At the AM05 level, hexagonal Co3Si (No. 194) shows a mean density of states in a window of roughly ±0.4 eV centred on E_F of 1.386 states/eV per atom.

At the PBEsol level, neutral Vac_N (site 4 of 5) in trigonal TaNb3VN5 (No. 156) (periodic cell with 40 atoms) shows a mean density of states in a window of roughly ±0.4 eV centred on E_F of 0.236 states/eV per atom.

According to BEEF-vdW, monoclinic Ca2RuIrSn4 (No. 6) has a mean density of states in a window of roughly ±0.4 eV centred on E_F of 0.481 states/eV per atom.

According to PBEsol, neutral Sc_Ir in cubic ScTiIrCo (No. 216) (periodic cell with 32 atoms) has a mean density of states in a window of roughly ±0.4 eV centred on E_F of 0.816 states/eV per atom, a spin polarization ratio near the Fermi energy of 8.00 %, a net μ_spin per cell of 4.992 μ_B and a max. atomic spin moment m_s of 0.812 μ_B.